First-principles data

Within PBEsol, trilithium arsenide [P6<sub>3</sub>/mmc] is found to have an incompressibility of 36 GPa. Within r2SCAN, LaPd<sub>2</sub>In [P6<sub>3</sub>/mmc] is found to have an incompressibility of 88 GPa. Rh3TlPbS2 [R-3m] was studied in r2SCAN+rVV10, where its incompressibility equals 110 GPa. Within r2SCAN, ScV<sub>2</sub>O<sub>4</sub> [I4<sub>1</sub>/amd] is found to have an incompressibility of 189 GPa. Within r2SCAN, WNiB [Pnma] is found to have an incompressibility of 336 GPa. kesterite-type Li<sub>2</sub>CuPS<sub>4</sub> was studied in r2SCAN, where its incompressibility equals 48 GPa. MgCd3Te4 [Amm2] was studied in r2SCAN, where its incompressibility equals 40 GPa. Within r2SCAN, aluminium selenide [Cc] is found to have an incompressibility of 33 GPa. Within r2SCAN, Ba<sub>2</sub>O(OH)<sub>2</sub> [C2/m] is found to have an incompressibility of 58 GPa. Within r2SCAN, Hf<sub>2</sub>Ti<sub>2</sub>N<sub>3</sub> [C2/m] is found to have an incompressibility of 232 GPa. Within r2SCAN, RbCuPdSe<sub>5</sub> [P2<sub>1</sub>/m] is found to have an incompressibility of 26 GPa. Within r2SCAN+rVV10, Zn<sub>2</sub>SnS<sub>4</sub> [I-42m] is found to have an incompressibility of 45 GPa. Within r2SCAN+rVV10, BaZn<sub>2</sub>O<sub>3</sub> [Immm] is found to have an incompressibility of 133 GPa. Within r2SCAN+U, Fe<sub>2</sub>WO<sub>6</sub> [P4<sub>2</sub>/mnm] is found to have an incompressibility of 213 GPa. beta-uranium disilicide [P6/mmm] was studied in PBEsol, where its incompressibility equals 135 GPa. Within r2SCAN+rVV10, AgCdGaSe<sub>3</sub> [Cm] is found to have an incompressibility of 57 GPa. Ca4Al6CrO16 [I-4] was studied in r2SCAN, where its incompressibility equals 79 GPa. Within r2SCAN+rVV10, Th3Al4 [Immm] is found to have an incompressibility of 81 GPa. Within r2SCAN, Ti<sub>2</sub>Pd<sub>5</sub>Pt<sub>5</sub> [C2/m] is found to have an incompressibility of 221 GPa. Within r2SCAN+rVV10, RbCu3S2 [P-3m1] is found to have an incompressibility of 22 GPa. Ta<sub>5</sub>W [C2/m] was studied in r2SCAN, where its incompressibility equals 217 GPa. HfNi<sub>3</sub> [Pmmn] was studied in r2SCAN+rVV10, where its incompressibility equals 201 GPa. MgHfCu<sub>4</sub> [F-43m] was studied in r2SCAN, where its incompressibility equals 133 GPa. YPdAg2 [Pmmn] was studied in r2SCAN, where its incompressibility equals 100 GPa. YTi2Fe9 [R-3m] was studied in r2SCAN, where its incompressibility equals 141 GPa. RuZnB [Fddd] was studied in r2SCAN+rVV10, where its incompressibility equals 201 GPa. Within r2SCAN, ScHf4N5 [I4/m] is found to have an incompressibility of 270 GPa. ZnInAsSe [R3m] was studied in r2SCAN, where its incompressibility equals 59 GPa. Within r2SCAN, Pd<sub>6</sub>CuSn<sub>2</sub> [P4<sub>2</sub>/mnm] is found to have an incompressibility of 164 GPa. MgZr3N [Pm-3m] was studied in r2SCAN, where its incompressibility equals 133 GPa. Within r2SCAN, Sc<sub>2</sub>InN [P6<sub>3</sub>/mmc] is found to have an incompressibility of 108 GPa. SrBi<sub>3</sub> [Pm-3m] was studied in r2SCAN, where its incompressibility equals 46 GPa.